{"compound": "F/AlN(0001) at θ = 0.75 F per surface Al", "system": "surface Al atom (bonded to 3 N and F; 1.8 Å below the adsorbate-free surface's top heavy atom; Al-N 1.87 to 1.93 Å, Al-F 1.91 Å) beside intact adsorbed Hf(NMe2)4, adsorption density 1.00 nm⁻²", "method": "PBEsol ΔSCF on r2SCAN+rVV10 geometries", "remark": "its lab check passed, but had no case like this; the slab has an unscreened polarization field; partly dissociated, with a bond stretched by over 18%; the slab's own field lowers the top's lines by roughly 0.55 eV against the substrate's; its calibration, in a metal, may not carry over; a bond of the surface opens", "BE(Al 2p3/2) relative to E_vac of the surface prior to adsorption (single-line experimental calibration) [eV]": 80.56}
{"compound": "bare a-Al₂O₃", "system": "surface Al atom (bonded to 3 O, and to C of the adsorbate; 0.1 Å below the adsorbate-free surface's top heavy atom) beside intact adsorbed GaMe3, adsorption density 0.90 nm⁻²", "method": "PBEsol ΔSCF on r2SCAN+rVV10 geometries", "remark": "its lab check passed, but had no case like this; one small patch, and a learned potential made the glass; partly dissociated, with a bond stretched by over 18%; its calibration, in a metal, may not carry over; at best metastable, as a reacted form is lower", "BE(Al 2p3/2) relative to E_vac of the surface prior to adsorption (single-line experimental calibration) [eV]": 79.11}